First-principles data

crystal  symmetry  case  functional  result
ordered AgCd₀.₅Zn₀.₅  P4/mmm, no. 123  -  r2SCAN  B0 96 GPa
YC  C2/m, no. 12  -  rev-vdW-DF2  mass per unit volume 4.70 g/cm3; signed distance to the hull of all other phases (positive above) 89 meV atom⁻¹; total density of states (TDOS) at EF 0.66 per eV per atom
Bi₂SiO₅  Cmcm, no. 63  -  r2SCAN  net spin moment 0.00 μB/atom
AlLiS₂  Pna2₁, no. 33  start: r²SCAN  G0W0 from r2SCAN  min. Eg^dir (G0W0, r2SCAN start) 6.37 eV; lowest direct bandgap relative to the fundamental bandgap (one-shot GW from r2SCAN) 0.02 eV